First-principles data

Calculations on one CH4 molecule in amorphous SiO2 (at one cell's bottleneck, in a ring of 7 Si and 7 O atoms, centred 2.02 Å from the nearest atom of the undisturbed glass, closest contact H to O 1.96 Å, at the transition state) with r2SCAN+rVV10 (remark: a learned potential made the glass) yield a Bader charge q_mol of the molecule of 0.00 e, a longest intramolecular bond length of 1.086 Å, a maximum atomic displacement of the glass of 0.80 Å and a strain energy of the glass network of 0.76 eV.